Simulation summary

WTeSe in P21/m was studied in r2SCAN+rVV10, where its shear modulus equals 26 GPa and its Young's modulus E equals 64 GPa.